{"formula": "Zr5C4N", "sg": "C2/m", "case": "neutral Zr vacancy (V_Zr) (site 3 of 3), 30-atom supercell, elemental reference states", "xc": "DFT (r2SCAN)", "E_f [eV]": 9.04}